First-principles data

With RPBE, we obtain for Al diffusion along the Σ5 (001) twist grain boundary in bcc Mo (remark: the same calculation in r2SCAN missed its lab check) an Em of the substitutional Al–Mo vacancy pair along [310] of 1.12 eV, an Em of the substitutional Al–Mo vacancy pair along [-130] of 1.12 eV, a migration activation energy Em of interstitial(cy) Al parallel to [310] of 1.48 eV and a migration activation energy Em of interstitial(cy) Al parallel to [-130] of 1.48 eV.